Calculated properties

## SnMg2SiAs4 [I-42m]
PET-MAD-S 1.6 (machine-learned potential) results
lowest ω_opt(Γ) (< 0 if imaginary): 73.58 cm⁻¹

## PdVN2 [I-42d]
PET-OMat-S (machine-learned potential) results
lowest ω_opt(Γ) (< 0 if imaginary): 54.70 cm⁻¹

## TlAg2NaSe2 [P-3m1]
PET-OMat-S (machine-learned potential) results
lowest ω_opt(Γ) (< 0 if imaginary): 34.08 cm⁻¹

## Ga6Ti5 [Cmmm]
MACE-MPA-0 (machine-learned potential) results
lowest ω_opt(Γ) (< 0 if imaginary): 54.48 cm⁻¹

## ordered Nb0.75Ta0.25Co [P4/mmm]
DFT (PBEsol) results
lowest ω_opt(Γ) (< 0 if imaginary): 69.61 cm⁻¹

## KIrS2 [P63/mmc]
PET-OMat-S (machine-learned potential) results
lowest ω_opt(Γ) (< 0 if imaginary): 35.78 cm⁻¹

## Mo2S2SeTe [P3m1]
DFT (LDA) results
lowest ω_opt(Γ) (< 0 if imaginary): 31.51 cm⁻¹

## WRu2Zn [P4/mmm]
hybrid DFT (HSE06) results
lowest ω_opt(Γ) (< 0 if imaginary): 108.7 cm⁻¹

## SnPb6S3Se4 [Cm]
MACE-MPA-0 (machine-learned potential) results
lowest ω_opt(Γ) (< 0 if imaginary): 16.54 cm⁻¹

## ordered HgSe0.25S0.75 [Cmmm]
SevenNet-0 (machine-learned potential) results
lowest ω_opt(Γ) (< 0 if imaginary): -152.4 cm⁻¹

## BiCa2SbO6 [C2/m]
SevenNet-l3i5 (machine-learned potential) results
lowest ω_opt(Γ) (< 0 if imaginary): 60.81 cm⁻¹

## body-centered tetragonal niobium dioxide [I4_1/a], (001) plane strained biaxially by +1%, remaining dimensions unchanged
hybrid DFT (HSE06) results
lowest ω_opt(Γ) (< 0 if imaginary): 78.96 cm⁻¹

## SnLaO2Br [I4mm]
DFT (PBEsol) results
lowest ω_opt(Γ) (< 0 if imaginary): 90.13 cm⁻¹

## NiBa2Ge2O7 [P-42_1m]
PET-OMat-S (machine-learned potential) results
lowest ω_opt(Γ) (< 0 if imaginary): 33.68 cm⁻¹

## Mo2CrTaN4 [P-3m1]
hybrid DFT (HSE06) results
lowest ω_opt(Γ) (< 0 if imaginary): 125.6 cm⁻¹

## HfTi7N8O4 [Imm2]
MACE-MPA-0 (machine-learned potential) results
lowest ω_opt(Γ) (< 0 if imaginary): 95.52 cm⁻¹

## C20H8S2 [P2_1/c], under 1.5 GPa
PET-OMAD-S+D3(BJ) (machine-learned potential) results
lowest ω_opt(Γ) (< 0 if imaginary): 49.72 cm⁻¹

## Ni5Pd4Fe4 [I4/m]
PET-OMat-S (machine-learned potential) results
lowest ω_opt(Γ) (< 0 if imaginary): 95.65 cm⁻¹

## AgMo [Pmma]
DFT (PBEsol) results
lowest ω_opt(Γ) (< 0 if imaginary): -107.0 cm⁻¹

## SnInAu6 [Cmmm]
PET-OMat-S (machine-learned potential) results
lowest ω_opt(Γ) (< 0 if imaginary): 39.91 cm⁻¹

## WMnN2 [P6_3/mmc]
DFT (r2SCAN) results
remark: doubtful
lowest ω_opt(Γ) (< 0 if imaginary): 50.36 cm⁻¹

## M-niobium(V) oxide
DFT (PBEsol) results
lowest ω_opt(Γ) (< 0 if imaginary): -56.34 cm⁻¹

## InFe2U [Fm-3m]
DFT (PBEsol) results
remark: doubtful
lowest ω_opt(Γ) (< 0 if imaginary): -38.89 cm⁻¹

## FeNi3S4 [I-42m]
DFT (PBEsol) results
lowest ω_opt(Γ) (< 0 if imaginary): -43.31 cm⁻¹